[r²SCAN+rVV10 + transition-state theory with a kT/h prefactor] near-interface Ge dangling-bond defect backed by one Ge and two Si at SiO₂ on relaxed Si₀.₅Ge₀.₅(001), 0.5 Å into the Si0.5Ge0.5 from interface 2, total charge 0, reaction: Ge• + NH3 → Ge-NH2 + H (remark: one path at one site in one model; the bonds that change differ from those named; the released atom ends up bonded, not free; not checked against measurements): log10 of the zero-point-corrected reverse rate per second (at 125 °C) = 9.1, log10 of the zero-point-corrected reverse rate per second (at 400 °C) = 10.9